Q: What does PBEsol give for a free-standing 2D crystal of GaSe (+1.5% uniaxial strain along a shortest lattice vector, other dimensions held)?
A: The electron affinity is 3.92 eV.

Q: What does PBE give for a free-standing 2D crystal of S3Sb2?
A: The electron affinity is 5.20 eV.

Task: estimate the PBEsol result for a free-standing 2D crystal of Ga8SSe5Te2 (remark: doubtful).
Answer: electron affinity 3.87 eV

Task: estimate the r2SCAN result for a free-standing 2D crystal of GaInSSe (-1% biaxial strain in its plane) (remark: doubtful).
Answer: electron affinity 4.17 eV

Task: estimate the r2SCAN result for a free-standing 2D crystal of Ge2PtS3Se3 (on the lattice of Sn2PtS3Se3) (remark: doubtful).
Answer: electron affinity 5.11 eV

Task: estimate the PBEsol result for a free-standing 2D crystal of MoO3 (-0.75% biaxial strain in its plane).
Answer: electron affinity 6.91 eV

Task: estimate the PBEsol result for a free-standing 2D crystal of Bi.
Answer: electron affinity 3.52 eV

Task: estimate the PBEsol result for a sheet of BiSbTe3 (-1% biaxial strain in its plane).
Answer: electron affinity 4.21 eV